vdW-DF2 predicts that TaPd2Ni [P4/mmm] (-1.2% biaxial strain in the (001) plane) has an electronic DOS in a window of about ±0.2 eV centered on the Fermi energy of 1.795 states/eV per atom, a ⟨vF⟩ of 1.570 10⁵ m/s, a spin polarisation near the Fermi level of 22.88 %, a maximum local spin moment of 0.268 μ_B, an E_strain of 3.287 meV per atom and a direction-averaged in-plane stress σip (positive for tension) of -2.791 GPa. OFR2 predicts that MgYAl [P63/mmc] has an electronic DOS in a window of about ±0.2 eV centered on the Fermi energy of 0.730 states/eV per atom. PBEsol+SOC gives Pd2CoAu [P4/mmm] an electronic DOS in a window of about ±0.2 eV centered on the Fermi energy of 0.886 states/eV per atom, a maximum local spin moment of 2.005 μ_B and a maximum absolute local orbital moment of 0.121 μ_B. HSE12s predicts that Ti3Au2NiGaAl2 [Amm2] (on the lattice of Ti3Rh2NiGaAl2) has an electronic DOS in a window of about ±0.2 eV centered on the Fermi energy of 0.428 states/eV per atom. DFT-PBEsol gives NiAs-type AlAs [P63/mmc] an electronic DOS in a window of about ±0.2 eV centered on the Fermi energy of 0.213 states/eV per atom, a ⟨vF⟩ of 6.379 10⁵ m/s and an E − EZB of 172.4 meV per atom. DFT-r2SCAN predicts that ordered Hf0.5Ti0.5As0.5P0.5 [P-6m2] has an electronic DOS in a window of about ±0.2 eV centered on the Fermi energy of 0.305 states/eV per atom. rev-vdW-DF2 predicts that rock-salt ScS [Fm-3m] (-1.5% uniaxial strain along [001]) has an electronic DOS in a window of about ±0.2 eV centered on the Fermi energy of 0.507 states/eV per atom, a ⟨vF⟩ of 7.480 10⁵ m/s, an E_strain of 3.438 meV per atom and a uniaxial tensile stress (negative in compression) of -4.399 GPa. DFT-r2SCAN predicts that TaV3Ge2C2 [P3m1] has an electronic DOS in a window of about ±0.2 eV centered on the Fermi energy of 0.511 states/eV per atom. DFT-r2SCAN predicts that Nb3Rh [Pm-3n] (+1% biaxial strain in the (111) plane) has an electronic DOS in a window of about ±0.2 eV centered on the Fermi energy of 0.661 states/eV per atom, an E_strain of 3.039 meV per atom and a direction-averaged in-plane stress σip (positive for tension) of 2.845 GPa. vdW-DF3-opt2 predicts that NbRuIrMo [Pmmm] (on the lattice of NbRuIrCo) has an electronic DOS in a window of about ±0.2 eV centered on the Fermi energy of 0.915 states/eV per atom and a ⟨vF⟩ of 5.981 10⁵ m/s. LDA (VWN) predicts that ordered InAs0.25P0.75 [Pm-3m] has an electronic DOS in a window of about ±0.2 eV centered on the Fermi energy of 0.593 states/eV per atom. DFT-r2SCAN predicts that Y3InO [Pm-3m] (on the lattice of Y3AlO) has an electronic DOS in a window of about ±0.2 eV centered on the Fermi energy of 0.549 states/eV per atom, a Drude plasma energy ħω_p averaged over directions of 3.931 eV and an orientationally averaged ρλ figure of merit of 15.42 10⁻¹⁶ Ω m². DFT-HSE06 gives ordered AlP0.5Sb0.5 [R-3m] an electronic DOS in a window of about ±0.2 eV centered on the Fermi energy of 0.300 states/eV per atom. WC predicts that MgYScAl [F-43m] has an electronic DOS in a window of about ±0.2 eV centered on the Fermi energy of 0.661 states/eV per atom and a ⟨vF⟩ of 3.114 10⁵ m/s. DFT-HSE06 gives Ti2Mo2Cu [I4/mmm] an electronic DOS in a window of about ±0.2 eV centered on the Fermi energy of 0.733 states/eV per atom. DFT-PBEsol gives MgSb2 [Immm] an electronic DOS in a window of about ±0.2 eV centered on the Fermi energy of 0.383 states/eV per atom, a modulus of rigidity (Hill average) of 25.36 GPa, a modulus of elasticity (Hill average) of 66.12 GPa, a Poisson's ratio (Hill) of 0.304, a polycrystalline longitudinal sound velocity of 3.939 km s⁻¹ and a polycrystalline transverse sound velocity of 2.092 km s⁻¹. DFT (LDA) gives CaZnSi [P4/nmm] an electronic DOS in a window of about ±0.2 eV centered on the Fermi energy of 0.179 states/eV per atom. DFT-r2SCAN gives L12 Pt3Ag [Pm-3m] (+1.6% uniaxial strain along [001], other dimensions held) (remark: doubtful) an electronic DOS in a window of about ±0.2 eV centered on the Fermi energy of 0.899 states/eV per atom. DFT-r2SCAN gives Mg2AlSi [Amm2] an electronic DOS in a window of about ±0.2 eV centered on the Fermi energy of 0.215 states/eV per atom, a ⟨vF⟩ of 8.625 10⁵ m/s, a Drude plasma energy ħω_p averaged over directions of 4.879 eV and an orientationally averaged ρλ figure of merit of 20.14 10⁻¹⁶ Ω m². DFT-PBEsol predicts that TaRu2 [P-6m2] has an electronic DOS in a window of about ±0.2 eV centered on the Fermi energy of 1.012 states/eV per atom, a modulus of rigidity (Hill average) of 66.96 GPa, a modulus of elasticity (Hill average) of 185.9 GPa, a C11 of 403.6 GPa, a C12 of 236.7 GPa and a C13 of 178.2 GPa. DFT-HSE06 gives WTiSi [Pmmn] (on the lattice of WMoSi) an electronic DOS in a window of about ±0.2 eV centered on the Fermi energy of 0.366 states/eV per atom. DFT-r2SCAN gives Cu3SbS4 [P-43m] (+1.2% uniaxial strain along [111]) an electronic DOS in a window of about ±0.2 eV centered on the Fermi energy of 0.232 states/eV per atom, an E_strain of 0.804 meV per atom and a uniaxial tensile stress (negative in compression) of 1.132 GPa. DFT-r2SCAN gives CoPdNi2In [P3m1] an electronic DOS in a window of about ±0.2 eV centered on the Fermi energy of 0.718 states/eV per atom, a spin polarisation near the Fermi level of -55.28 % and a maximum local spin moment of 2.113 μ_B. AM05 gives C15 NbCr2 [Fd-3m] an electronic DOS in a window of about ±0.2 eV centered on the Fermi energy of 1.165 states/eV per atom.